Calculated properties

Task: estimate the rev-vdW-DF2 result for OH/Pt(111).
Answer: d$_{min}$(O–Pt), adsorbate O to surface Pt 2.15 Å and length of the O–H bond in the adsorbed state 0.98 Å